First-principles data

r2SCAN+D4 predicts that BiSI [Pmmn] has a net magnetic moment μ of 0.00 μ_B/atom.